Q: What does HSE give for Fe substituting for Cu in Cu2Cr3SbS8 [R-3m] (1 in 4)?
A: The net spin moment of the cell is 21.02 μB and the largest spin moment on one atom is 3.440 μB.

Task: estimate the r²SCAN result for a Pt atom occupying an Au lattice site in Rb<sub>2</sub>AuBi [Cmcm, No. 63] (1 in every 8 substituted).
Answer: net spin moment of the cell 1 μB and largest spin moment on one atom 0.274 μB

Q: What does GGA-PBEsol give for neutral Ti on the Ca site in Ca<sub>2</sub>TiO<sub>4</sub> [Fddd, No. 70] (simulation box of 28 atoms)?
A: The net spin moment of the cell is 1.926 μB and the largest spin moment on one atom is 1.002 μB.

Q: What does r²SCAN give for a Mg atom occupying a Co lattice site in La<sub>2</sub>CoAlO<sub>6</sub> [R-3, No. 148] (1 in every 4 substituted)?
A: The net spin moment of the cell is 13 μB and the largest spin moment on one atom is 3.127 μB.

Q: What does r²SCAN give for La<sub>4</sub>Ni<sub>3</sub>CO<sub>7</sub> [Immm, No. 71] (widely separated impurity pair) (remark: doubtful)?
A: The net spin moment of the cell is 5.106 μB.

Task: estimate the r²SCAN+rVV10 result for a Sn atom occupying an In lattice site in LiInSi<sub>2</sub>O<sub>6</sub> clinopyroxene (1 in every 4 substituted).
Answer: net spin moment of the cell 1 μB and largest spin moment on one atom 0.228 μB

Task: estimate the vdW-DF-cx result for an O atom occupying a Cl lattice site in Rb<sub>2</sub>MnCl<sub>6</sub> [Fm-3m, No. 225] (1 in every 24 substituted).
Answer: net spin moment of the cell 11 μB and largest spin moment on one atom 2.858 μB

Q: What does EV93 give for substitutional Be (site 2 of 3) in open-framework elemental silicon (Si24) (1.67% Be-doped)?
A: The net spin moment of the cell is 0.023 μB and the largest spin moment on one atom is 0.000 μB.

Q: What does GGA-PBEsol give for a neutral Ga vacancy (site 3 of 3) in Ga<sub>2</sub>Al<sub>2</sub>PAs<sub>3</sub> [Cm, No. 8] (simulation box of 32 atoms) (remark: doubtful)?
A: The net spin moment of the cell is 0.152 μB and the largest spin moment on one atom is 0.081 μB.

Task: estimate the rVV10 result for a Ge atom occupying an O lattice site (site 5 of 5) in beta-vanadia (1 in every 20 substituted) (remark: doubtful: the moment doesn't fit the electron count, so bands are partly filled on this k-mesh).
Answer: net spin moment of the cell 3.897 μB and largest spin moment on one atom 0.714 μB

Q: What does DFT-LDA give for a P atom occupying a Se lattice site (site 3 of 3) in magnesium selenide [R3m, No. 160] (1 in every 12 substituted)?
A: The net spin moment of the cell is 0.930 μB and the largest spin moment on one atom is 0.643 μB.

Task: estimate the r²SCAN+rVV10 result for a Fe atom occupying a Zn lattice site (site 1 of 8) in zinc(II) sulfide [P3m1, No. 156] (1 in every 24 substituted).
Answer: net spin moment of the cell 4 μB and largest spin moment on one atom 3.385 μB

Q: What does mBEEF give for a Ge atom occupying a S lattice site in zinc-blende beryllium sulphide [F-43m, No. 216] (1 in every 27 substituted)?
A: The net spin moment of the cell is 2 μB and the largest spin moment on one atom is 0.616 μB.

Q: What does mBEEF give for Ge substituting for B (site 2 of 2) in BS2 [P21/c] (1 in 8)?
A: The net spin moment of the cell is 1 μB and the largest spin moment on one atom is 0.124 μB.

Task: estimate the rev-vdW-DF2 result for a neutral Co vacancy in SrLaCoH<sub>6</sub> [F-43m, No. 216] (simulation box of 36 atoms) (remark: doubtful).
Answer: net spin moment of the cell 0.409 μB

Task: estimate the GGA-PBEsol result for a Ga atom occupying a Hg lattice site (site 2 of 2) in Cd<sub>4</sub>Hg<sub>2</sub>Se<sub>5</sub>Te [P3m1, No. 156] (1 in every 6 substituted) (remark: doubtful).
Answer: net spin moment of the cell 0.263 μB and largest spin moment on one atom 0.020 μB

Q: What does PBEsol+U give for a neutral O vacancy (site 2 of 5) in magnesium chromate(VI) [C2/m, No. 12] (simulation box of 24 atoms)?
A: The net spin moment of the cell is 2 μB and the largest spin moment on one atom is 2.239 μB.

Task: estimate the r²SCAN result for Mn substituting for Cu in Ca2YCu2 [P4/mbm] (1 in 12) (remark: doubtful).
Answer: net spin moment of the cell 3.869 μB

Q: What does mBEEF give for S substituting for Te (site 4 of 4) in Mo3VSe4Te4 [P3m1] (25% S)?
A: The net spin moment of the cell is 0.997 μB and the largest spin moment on one atom is 1.222 μB.

Q: What does r²SCAN give for an In atom occupying a P lattice site in wurtzite-derived Mg<sub>2</sub>PN<sub>3</sub> (1 in every 8 substituted)?
A: The net spin moment of the cell is 2 μB and the largest spin moment on one atom is 0.523 μB.

Task: estimate the r²SCAN result for a Mo atom occupying a vanadium lattice site in D022 VPd<sub>3</sub> [I4/mmm, No. 139] (1 in every 8 substituted) (remark: doubtful).
Answer: net spin moment of the cell 9.367 μB

Task: estimate the DFT-LDA result for a Sb atom occupying a Se lattice site (site 2 of 3) in alpha-arsenic(III) selenide (1 in every 24 substituted).
Answer: net spin moment of the cell 1 μB and largest spin moment on one atom 0.659 μB

Q: What does TASK give for a Sb atom occupying a Se lattice site (site 3 of 3) in K<sub>2</sub>TeSe<sub>3</sub> [P2<sub>1</sub>/c, No. 14] (1 in every 12 substituted)?
A: The net spin moment of the cell is 1 μB and the largest spin moment on one atom is 0.142 μB.

Task: estimate the GGA-PBEsol result for a Re atom occupying a Ni lattice site in Ba<sub>3</sub>NiO<sub>4</sub> [R-3c, No. 167] (1 in every 4 substituted).
Answer: net spin moment of the cell 7 μB and largest spin moment on one atom 1.140 μB